A neutral Sc vacancy (15-fold site) in Sc3PdO in Cmcm (30-atom cell) was studied in HSE06 hybrid DFT, where its density of states within about 0.4 eV of the Fermi level equals 0.568 states/eV per atom.
La3AuAl3 in C2/m was studied in HSE06 hybrid DFT, where its density of states within about 0.4 eV of the Fermi level equals 0.499 states/eV per atom.
Ni substituting for Pt in BaMgPt2In in I-4m2 (10% Ni) was studied in HISS, where its density of states within about 0.4 eV of the Fermi level equals 0.401 states/eV per atom.
Mn$_{Co}$ in L10 PtCo in P4/mmm, #123 (with 25% manganese) was studied in GGA-PBEsol, where its density of states within about 0.4 eV of the Fermi level equals 1.108 states/eV per atom, its spin polarisation near the Fermi level equals -31.18 %, its net spin moment of the cell equals 10.12 μB and its largest spin moment on one atom equals 3.296 μB.
Within GGA-PBEsol, InPt$_{2}$U$_{2}$ in P4/mbm, #127 (remark: not the ground state) is found to have a density of states within about 0.4 eV of the Fermi level of 2.429 states/eV per atom, a spin polarisation near the Fermi level of 63.97 % and a largest spin moment on one atom of 1.536 μB.
Neutral V$_{Hf}$ in Zr$_{3}$HfN in Pm-3m, #221 (cell size N$_{atoms}$ = 40) was studied in AM05, where its density of states within about 0.4 eV of the Fermi level equals 0.857 states/eV per atom.
Within r2SCAN+SOC, V$_{3}$Ta$_{4}$ in P6/mmm, #191 is found to have a density of states within about 0.4 eV of the Fermi level of 0.948 states/eV per atom.
Within DFT-LDA, Zr2TiSe3Te3 in P3m1 (remark: doubtful) is found to have a density of states within about 0.4 eV of the Fermi level of 0.331 states/eV per atom.
Within rev-vdW-DF2, neutral Si$_{Au}$ in AuIr$_{3}$Y$_{2}$Si$_{4}$ in C222, #21 (cell size N$_{atoms}$ = 40) is found to have a density of states within about 0.4 eV of the Fermi level of 0.505 states/eV per atom.
Within TM, neutral V$_{Ti}$ (site 3 of 4) in Ti$_{6}$NbZrSi$_{8}$ in P2/m, #10 (cell size N$_{atoms}$ = 32) is found to have a density of states within about 0.4 eV of the Fermi level of 0.604 states/eV per atom.
Within HSEsol, neutral V$_{O}$ in CuY$_{3}$O in Cmcm, #63 (cell size N$_{atoms}$ = 30) is found to have a density of states within about 0.4 eV of the Fermi level of 0.670 states/eV per atom.
Within GGA-PBEsol, Nb$_{2}$Ta$_{3}$Hf$_{2}$C$_{7}$ in R-3m, #166 is found to have a density of states within about 0.4 eV of the Fermi level of 0.292 states/eV per atom, a shear modulus (Hill average) of 219.5 GPa, a Young's modulus (Hill average) of 532.6 GPa, an elastic constant C11 of 585.6 GPa, an elastic constant C12 of 153.5 GPa and an elastic constant C13 of 188.0 GPa.
Neutral V$_{Ag}$ (next to 6 Ag and 8 Sc) in CuAg$_{5}$Sc$_{6}$ in Immm, #71 (cell size N$_{atoms}$ = 24) was studied in GAM, where its density of states within about 0.4 eV of the Fermi level equals 1.300 states/eV per atom.
Lu$_{Mn}$ in MnB in Cmcm, #63 (with 12.5% lutetium) was studied in r2SCAN+rVV10, where its density of states within about 0.4 eV of the Fermi level equals 0.406 states/eV per atom, its spin polarisation near the Fermi level equals 5.39 %, its net spin moment of the cell equals 14.42 μB and its largest spin moment on one atom equals 2.431 μB.
Te substituting for S in Zr2S in P-3m1 (1 in 9) was studied in GFN1-xTB (tight binding), where its density of states within about 0.4 eV of the Fermi level equals 4.207 states/eV per atom.
Co substituting for Ni in Pu2Ni2Sn in P4/mbm (25% Co) was studied in TASK (remark: not the ground state; doubtful), where its density of states within about 0.4 eV of the Fermi level equals 1.803 states/eV per atom, its spin polarisation near the Fermi level equals 79.99 %, its net spin moment of the cell equals 20.71 μB and its largest spin moment on one atom equals 5.568 μB.